How well do first-principles methods describe Te (P3121)?

Shear modulus: measured: 15.5 GPa (trigonal, polycrystal, 293 K); 16 GPa (trigonal); 16.7 GPa (A8); 16.67 GPa (A8, approximate) | calculated: PET-MAD-S 1.6+D3(BJ) (machine-learned potential) 9.68 GPa; LDA 25.14 GPa; PET-MAD-S 1.6 (machine-learned potential) 8.07 GPa; PET-OMAD-S (machine-learned potential) 26.37 GPa; r2SCAN 11.3 GPa; PBEsol 23.31 GPa; PBE 26.32 GPa; RPBE 11.38 GPa